DFT results

formula & space group & system & method & result \\
\hline
Y$_{4}$CS$_{3}$ & I4/mmm & - & mBEEF & DOS within ~0.4 eV of E$_{F}$ 0.291 states/eV per atom \\
KPdH & Cmcm & (100) surface, 10.9 Å film & r²SCAN+SOC & E$_{vac}$ − E$_{CBM}$ 2.16 eV \\